Calculated properties

We ran transition-state theory on HSE06-D3(BJ)//r2SCAN+rVV10 on the reaction SiCl4(g) → SiCl3* + Cl* (dissociative adsorption; SiCl3 goes to the Ge atom and Cl to the Si atom) at the two atoms of one dimer (bare Si and bare Ge) on otherwise H-covered Si(001) with a (2×1) reconstruction (A = 2.36 nm² per surface cell) (remark: r2SCAN+rVV10 missed its lab check on barriers) and found that its log₁₀ of the first-order rate constant for reaction from the adsorbed state, in s⁻¹, at 800 °C is 10.3 and its log₁₀ of the first-order rate constant for reaction from the adsorbed state, in s⁻¹, at 1000 °C is 10.5. We ran transition-state theory on ωB97M-V//r2SCAN+rVV10 with a CCSD(T) cluster correction on the reaction O-Si(SiCl3)Cl2* + H2O + H2O → O-Si(SiCl3)Cl(OH)* + HCl + H2O (co-reactant's ligand exchange; following O-H* + Si2Cl6 → O-Si(SiCl3)Cl2* + HCl; the grafted Si is bonded to one O of the surface; SiCl3 = trichlorosilyl) on α-cristobalite SiO2(101) terminated by 4.9 non-geminal single silanol groups per nm² (A = 1.63 nm² per surface cell) (remark: r2SCAN+rVV10 missed its lab check on barriers; the products lie above the transition state) and found that its log₁₀ of the first-order rate constant for reaction from the adsorbed state, in s⁻¹, at 100 °C is 1.5, its log₁₀ of the first-order rate constant for reaction from the adsorbed state, in s⁻¹, at 200 °C is 3.5, its log₁₀ of the first-order rate constant for reaction from the adsorbed state, in s⁻¹, at 300 °C is 4.7 and its log₁₀ of the first-order rate constant for reaction from the adsorbed state, in s⁻¹, at 400 °C is 5.6. When the reaction BCl3(g) → BCl2* + Cl* (dissociative adsorption; BCl2 goes to the Si rest atom and Cl to the Si adatom) at an adatom and the nearest rest atom (bare Si and bare Si) on clean Si(111)-2×2 with adatoms (in-plane supercell area of 1.54 nm²) is calculated with transition-state theory on rev-vdW-DF2//r2SCAN+rVV10 (remark: r2SCAN+rVV10 missed its lab check on barriers), the log10 of the first-order rate constant in s⁻¹ for barrier crossing from the adsorbed state at 400 °C is 11.0, the log10 of the first-order rate constant in s⁻¹ for barrier crossing from the adsorbed state at 600 °C is 11.4, the log10 of the first-order rate constant in s⁻¹ for barrier crossing from the adsorbed state at 800 °C is 11.6 and the log10 of the first-order rate constant in s⁻¹ for barrier crossing from the adsorbed state at 1000 °C is 11.8.